First-principles data

We ran r2SCAN on Pb$_2$Ge$_3$Si$_3$ in Pm and found that its energy of formation is 0.22 eV per atom.

We ran r2SCAN+SOC on SnZnBaSi$_2$ in I$\bar{4}$m2 and found that its density of states within about 0.2 eV of the Fermi level is 0.356 states/eV per atom.

We ran r2SCAN on Zr2SSeTe2 in P3m1, no. 156 (at 0.5 GPa) and found that its density of states within about 0.2 eV of the Fermi level is 0.133 states/eV per atom.

When KFrI$_2$ in R$\bar{3}$m (-1.5% isotropic strain within the (0001) plane) is calculated with PBEsol, the static permittivity is 5.7.

We ran MACE-MPA-0 (machine-learned potential) on B11 AgTi (uniaxially strained by +0.8% along [110]) (remark: without LO-TO splitting) and found that its top optical phonon is 281 cm⁻¹.

We ran PBE0+SOC on PbZnF$_6$ in R$\bar{3}$ (uniaxially strained by +3% along [1$\bar{1}$00]) and found that its calculated band gap is 4.90 eV.

When AuYOSe in Cmme is calculated with rMS-RPBEl, the calculated smallest direct gap is 0.595 eV.

We ran optPBE-vdW on Rb2AgZrOF5 in I4mm and found that its hole mass (harmonic mean over directions) is 1.731 m_e.